PdCuAl2 (space group Fm-3m), (110) surface, 12.7 Å film; hybrid DFT (HSE06); D(E) averaged from about 0.2 eV below to about 0.2 eV above EF: 0.249 states/eV per atom
ZrCuGeAs (100) (space group P4/nmm, tetragonal), film thickness 3.7 Å; DFT (PBEsol); D(E) averaged from about 0.2 eV below to about 0.2 eV above EF: 0.523 states/eV per atom